Calculated properties

[PET-OMat-S (machine-learned potential)] trigonal AlGa2ScN4 (P3m1): E_f = -1.0 eV atom⁻¹
[PBEsol] triclinic AlInMgSeS3 (P1): bulk modulus B0 = 34 GPa